Computed values

formula, symmetry, method, net moment [μB/atom]
Mg2FeRuO6, R3, r2SCAN+U, 0.20
Ag3I2Br, No. 71, r2SCAN+rVV10, 0.00
CaGa, No. 63, r2SCAN, 0.00
Li3(BF4)F2, No. 11, PBE, 0.00
Ti2Al5Si, P4/mmm, r2SCAN, 0.00
Pt3Ag3In8Al4, No. 123, r2SCAN, 0.00
W3MoO8, P2, r2SCAN, 0.00
CsFeTiO4, No. 166, r2SCAN+U, 0.00